DFT results

| Compound | Functional | Remark | log10 of the reverse rate constant in s⁻¹ at 300 °C, per site at unit coverages |
|---|---|---|---|
| reaction Mo(CH2CHCH2)Cp(CO)2* + O* → Mo(cyclo[CCHCHCHCH])(CH2CHCH2)(CO)2* + OH* on Mo(110) | harmonic transition-state theory on r²SCAN+rVV10//rev-vdW-DF2 | the same calculation in rev-vdW-DF2 missed its lab check on barriers; an adsorbate's ring lies on the surface, and has nearly left its metal | 0.8 |